Calculated properties

compound  space group  theory  result
Pt$_5$Al  C2/m  r²SCAN  ε″ (interband, 0.5 eV) 113; ε″ (interband, 0.75 eV) 64; ε″ (interband, 1 eV) 47; ε″ (interband, 1.25 eV) 39; ε″ (interband, 1.5 eV) 31; ε″ (interband, 2 eV) 21
NiMnTe$_2$  P2$_1$/c  r²SCAN+rVV10  total magnetic moment per atom 0.8 μ_B/atom